crystal	symmetry	theory	result
RbNiCoCl6	P312	r2SCAN+U+rVV10	absolute value of the nuclear quadrupole coupling constant of nickel 1.82 MHz; highest ν_NQR(Ni) 0.908 MHz; electric field gradient V_zz at Co -0.74 ×10²¹ V/m²; η_Q(Co) 0.00; absolute value of the nuclear quadrupole coupling constant of cobalt 7.51 MHz; highest ν_NQR(Co) 1.61 MHz
orthorhombic Ta₄Cr₃Fe	Pmmm	r2SCAN with spin–orbit coupling	Fe orbital moment for magnetization along the c axis 0.006 μ_B; μ_orb of Fe (spins ∥ b) 0.011 μ_B
rhombohedral Ba₇EuIr₂O₁₂	R32	DFT (r2SCAN)	magnetization M 0.00 Bohr magnetons per atom
monoclinic La₂Mo₂Ge₂C	C2/m	DFT (r2SCAN)	electric field gradient V_zz at La 1.55 ×10²¹ V/m²; η_Q(La) 0.00; absolute value of the nuclear quadrupole coupling constant of lanthanum 7.72 MHz; highest ν_NQR(La) 1.65 MHz; electric field gradient V_zz at Mo -8.76 ×10²¹ V/m²; η_Q(Mo) 0.60